DFT results

barium neodymium cobalt oxide (BaNd2CoO5) [#71] (element: Co) was studied in PBEsol+U+V (U and V by linear response) (remark: 4f levels left out), where its energy gap at the PBEsol+U+V level equals 2.37 eV.
Within r2SCAN meta-GGA, a (001) slab of Cu-Au compound Cu2Au [#63] is found to have a surface energy γ of 1.4 J/m².
Within r2SCAN meta-GGA, a (0001) slab of Mo-Ru compound MoRu3 [#187] is found to have a r2SCAN energy change on adsorption of H2O without dissociation of -0.51 eV.
copper magnesium tin telluride (Cu2MgSnTe4) [#121] was studied in HSE06 hybrid DFT, where its theoretical lowest direct bandgap equals 0.93 eV.
Within HSE06 hybrid DFT, hafnium titanium oxide (Hf2TiO6) [#136] is found to have a theoretical lowest direct bandgap of 4.36 eV and a theoretical band gap including spin-orbit coupling of 4.31 eV.
Within r2SCAN+rVV10, Cd3(AsO4)2 [#14] is found to have a shear modulus of 27 GPa and an E of 71 GPa.
Within r2SCAN meta-GGA, BaTi(PO4)2 [#12] is found to have an elongation ratio of the Wulff shape of 1.05, a flatness of the crystal's equilibrium form of 1.39, an area fraction of the dominant facet family in the Wulff shape of 57 %, a Wulff-shape surface energy Σγ_hkl A_hkl/ΣA_hkl of 0.68 J/m², a formation energy of a 5 nm nanoparticle of -2.894 eV atom⁻¹ and an equilibrium crystal shape (ECS) sphericity Ψ of 0.85.
the La-Ac-Pt compound LaAc4Pt4 [#12] was studied in r2SCAN meta-GGA, where its ΔE_f equals -1.2 eV atom⁻¹.
Within a calculation of effective masses (r2SCAN on HSE06's structure, without spin-orbit coupling), CdZn7Se8 [F-43m] is found to have a splitting between the spin-up and spin-down conduction band minima of 0.00 eV, a vertical energy gap from the conduction band edge to the next band up of 1.30 eV, a minimum energy spacing between the highest and second-highest valence bands near the band edge of 0.00 eV, a hole effective mass in the lightest direction of 0.72 m_0, a hole effective mass in the heaviest direction of 0.72 m_0 and a depth of the highest opposite-spin valence state below the valence band maximum of 0.00 eV.
A (110) slab of yttrium nickel gallium germanide (Y2NiGaGe5) [#38] (spin polarisation off) was studied in r2SCAN meta-GGA, where its surface energy γ equals 1.1 J/m².
Within r2SCAN+rVV10, indium tin sulfide (In2SnS) [#122] is found to have a mean atomic volume of 31 A^3/atom.
Within HSE06 hybrid DFT, GeSi2O6 [#15] is found to have a theoretical lowest direct bandgap of 5.90 eV and a theoretical band gap including spin-orbit coupling of 5.75 eV.